First-principles data

According to WC, Ag₅Li₃ (P4/mmm) (at 6 GPa) has a calculated bandgap energy of 0.0 eV.